Formula & Space group & Method & Remark & Result \\
\hline
IrCs2O3 & Immm & r2SCAN+rVV10 & the magnetic order is undecided & site magnetic moment (max.) 0.56 μB; magnetization 0.15 T; absolute value of the spin polarization at EF 55 %; E(lowest non-FM order) − E(FM) 0.0 meV per magnetic atom \\
Sn3Ca5 & I4/mcm & r²SCAN & - & site magnetic moment (max.) 0.11 μB; magnetization 0.03 T; absolute value of the spin polarization at EF 34 %; E(lowest non-FM order) − E(FM) 3 meV per magnetic atom \\
TcMgLa2O6 & P2_1/c & r²SCAN & - & site magnetic moment (max.) 1.58 μB; E(lowest non-FM order) − E(FM) -141 meV per magnetic atom \\
CrCdF6 & R-3 & r2SCAN+U & - & site magnetic moment (max.) 1.64 μB; magnetization 0.22 T; E(lowest non-FM order) − E(FM) 0.0 meV per magnetic atom \\